Simulation summary

formula; system; theory; remark; BE(Hf 4f7/2) relative to E_vac of the surface prior to adsorption (single-line experimental calibration) [eV]
β-Si3N4(0001) surface with 6.0 NH2 and 6.0 NH groups per nm²; "Hf atom (in Cl2H2HfN; bonded to N and 2 Cl, and to 4 N of the surface) of the adsorbed product of the step N-HfCl3* + NH3 → N-HfCl2(NH2)* + HCl (earlier: HfCl4 binds at N-H and loses Cl as HCl), areal coverage of 0.67 per square nanometer"; HSE06 ΔSCF on r²SCAN+rVV10 geometries; "its lab check passed, but had no case like this; its calibration, in a metal, may not carry over; the product may have lower forms; less sure for a transition metal in a compound"; 19.89